Crystal & Space group & Case & Functional & Remark & Result \\
\hline
ζ-niobium pentoxide & - & substitutional barium on the niobium site (Ba$_\text{Nb}$) & r2SCAN with HSE06 band edges & - & highest stable charge 3 e; lowest stable charge -3 e \\
MnCl$_{2}$(10$\bar{1}$4) slab & - & reaction Mn(SCH3)2* → Mn vacancy + Mn(SCH3)2(g) at a top Mn atom (originally bonded to 5 Cl), periodic surface cell, 1.58 nm² in area & RPBE//r2SCAN+rVV10 & not checked against measurements & desorption energy of the etch product 1.33 eV \\
a-In-Zn-O (cation ratio In:Zn = 1:5) & - & O atom (bonded to 4 Zn; 2.33 Å from the defect) at an O vacancy holding one H (charge +1; as H on metal; the missing O was bonded to 1 In and 3 Zn; nearest metals Zn at 2.1 Å, Zn at 2.2 Å, Zn at 2.4 Å, In at 2.4 Å and Zn at 3.1 Å) & r²SCAN & not checked against measurements; a learned potential made the glass; without the cell's charged background, about 0.2 eV higher per unit of positive charge; with the core hole its sign may differ & initial-state O 1s binding-energy shift (relative to its element's mean in the defect-free film) 0.37 eV; initial-state O 1s binding-energy shift (relative to the same atom without the defect) 0.07 eV \\
Mo(110) (clean) & - & band of the symmetric Mo-N stretch of N bonded to two C and two Mo (mixed with the motion of the slab's own bonds; one mode per cell) at the reacting site before the step NMe2* + H* → HNMe2 (earlier: HNMe2 dissociates at a bond to H), computational cell 1.1 nm² in area & rev-vdW-DF2 & such values missed their lab check in r2SCAN+rVV10 & harmonic wavenumber 315 cm-1 \\
amorphous SiO$_{2}$ with 4.1×10¹⁴ F atoms/cm² & - & ligand transfer F* + In(CH3)3 → CH3* + InF(CH3)2, which hands CH3 to a top Si atom (originally bonded to 3 O and 1 F), periodic surface cell, 1.45 nm² in area & r2SCAN+rVV10 & one patch of a glass that a learned potential made; the surface is metastable, as it has a lower form & length of the new C-Si bond in the product 1.83 Å \\
C on O's site with added F near the interface of amorphous SiO2 on amorphous InGaZnO4 & - & 5.4 Å into the amorphous InGaZnO4 from interface 1 & HSE06 & one site in one model; includes a wider rearrangement of the stack; a lower state of another sort isn't counted; an unsure charge correction; not checked against measurements & binding energy (positive if bound) relative to interstitial F 5.1 Å into the amorphous InGaZnO4 (Fermi level at the VBM of amorphous InGaZnO4) 2.75 eV; binding energy (positive if bound) relative to interstitial F 5.1 Å into the amorphous InGaZnO4 (Fermi level at mid-gap of amorphous InGaZnO4) 2.75 eV \\
orthorhombic titanium disilicide & #63 & substitutional nickel on the titanium site (Ni$_\text{Ti}$), rich limits from the elemental reference phases or the onset of spontaneous vacancy formation, neglecting secondary compound phases & optB86b-vdW on r2SCAN geometries & not checked against measurements & solution energy (Ti-rich, Ni from bulk Ni) 2.40 eV; solution energy (Si-rich, Ni from bulk Ni) 0.70 eV \\
trigonal divanadium nitride & #162 & boron in an interstitial position (B$_\text{i}$), p(B$_{2}$H$_{6}$) = p(H$_{2}$) = 1 bar, assuming no compound formation & PBEsol on rescaled r2SCAN geometries & not checked against measurements; the lowest interstitial has a host atom off its site, which may take a high barrier to reach; in the undisturbed crystal it would dissolve less, bind to vacancies more strongly and perhaps move faster; beyond the dilute limit, so only a formal value & log10 of the solubility in B atoms per host atom (400 °C) 0.6; log10 of the solubility in B atoms per host atom (800 °C) 2.2 \\
O vacancy decorated with 2 H atoms in the interfacial region of amorphous HfO$_{2}$ on monolayer WS$_{2}$ & - & distance from interface 1 into the amorphous HfO$_{2}$: 1.1 Å & HSE06+D3(BJ) & one site in one model; shallow levels aren't counted; the passivant doesn't stay bonded at the defect; the defect moves or rebonds away from this site & stable charge with the Fermi level at the VBM of monolayer WS2 4 e; stable charge with the Fermi level at the CBM of monolayer WS2 2 e \\
(0001)-oriented 4H-SiC in which every outermost silicon atom carries one hydrogen atom & - & etch step (*C)3Si• + COF2(g) → (*C)3SiF + COF(g) (the dangling bond taking F from COF2), simulation box with 0.98 nm² in-plane area & HSE06-D3(BJ)//r2SCAN+rVV10 & not checked against measurements; on the hexagonally stacked one of this polytype's two terraces & adsorption energy before reaction (negative if bound) -0.16 eV; reaction energy (from the separated reactants to the separated products) -1.23 eV; reaction energy (from the separated reactants to the adsorbed products, before desorption) -1.39 eV; desorption energy of the gaseous product 0.16 eV \\
bilayer of GaSe-type Ga2SSe (S-Ga-Ga-Se from the bottom) on GaSe in AbbA AbbA stacking & - & stacking listed bottom to top, anions in uppercase, layers strained to a common in-plane lattice constant & LDA & not checked against measurements & energy relative to AbbA BccB stacking 58.91 meV per unit cell; interlayer spacing between the facing atomic planes 3.778 Å; electrostatic potential step (vacuum above minus below) 238.7 mV \\
the reaction TiI4* → TiI3* + I* on Al-terminated Al3Ti(110) precovered with 17.1 H per nm² & - & 1.4 nm² cell & harmonic transition-state theory on rev-vdW-DF2 & this method missed its lab check on clean surfaces' barriers; the search may have missed a lower arrangement of the layer; may be too fast, as any rise to the separated fragments isn't counted & log10 of the reaction probability per collision from the gas (300 °C, if the layer doesn't block it) 0.0 \\
the reaction Al(CH3)2Cl* → Al(CH3)Cl* + CH3* on Al/Ir-terminated IrAl(110) precovered with 2.9 PF3 per nm² & - & 1.02 nm² cell & harmonic transition-state theory on RPBE//rev-vdW-DF2 & a bond is so stretched that an adsorbate may be little more than its pieces; it may split as it lands; the saddle has no imaginary mode on a rigid slab; may be too fast, as any rise to the separated fragments isn't counted & log10 of the forward rate constant in s⁻¹ (200 °C) 10.7; log10 of the forward rate constant in s⁻¹ (300 °C) 11.1; log10 of the forward rate constant in s⁻¹ (400 °C) 11.4 \\
F at an O vacancy near the interface of amorphous Al$_{2}$O$_{3}$ with SnO(001) & - & distance from interface 1 into the amorphous Al$_{2}$O$_{3}$: 1.1 Å & r2SCAN+rVV10 & one site in one model; not checked against measurements & binding energy (positive if bound) relative to interstitial F 5.2 Å into the amorphous Al2O3 (Fermi level at the VBM of SnO) 3.00 eV; binding energy (positive if bound) relative to interstitial F 5.2 Å into the amorphous Al2O3 (Fermi level at mid-gap of SnO) 3.00 eV; binding energy (positive if bound) relative to interstitial F 5.2 Å into the amorphous Al2O3 (Fermi level at the CBM of SnO) 3.00 eV \\
bare Si(001)-2×1 surface & - & reaction H2Se(g) → SeH* + H* (dissociative adsorption) at facing atoms of two dimer rows (bare Si and bare Si), slab model with a 2.36 nm² lateral cell & rev-vdW-DF2//r2SCAN+rVV10 & not checked against measurements; a state with two lone dangling bonds may have a lower, spin-polarized form & reaction energy (from the separated reactants to the product) -2.09 eV \\
first intermediate in the aqueous cleavage of the Si-O bond of SiF3-OSi(OH)3 (a cluster model of SiO2) by water (helped by F⁻) & - & 3 further explicit waters, etchant at 1 mol/L, associative path; at this point: adduct & ωB97M-V/SMD//B3LYP-D4 & - & Si-O Wiberg bond order (bond to the leaving group) 0.67; intrinsic atomic orbital charge on the central Si 2.00 e; intrinsic atomic orbital charge on the leaving O -1.03 e \\